DFT results

HSE06 predicts that Re on Ga's site in beta-Ga2O3 (C2/m) (charge +3, spin 1/2, on the Ga site with 6 O at a mean 2.00 Å, about Cs symmetry, nucleus: Ga with 4 O at 1.81 to 1.92 Å, 3.42 Å from the atom with the most spin, mean of 2 alike) (remark: the isotropic part lacks core polarization) has a smallest-magnitude principal value of the ⁶⁹Ga hyperfine tensor of 46.5 MHz, a ⁶⁹Ga A-tensor eigenvalue of intermediate magnitude of 46.9 MHz and a ⁶⁹Ga A-tensor eigenvalue of largest magnitude of 59.3 MHz.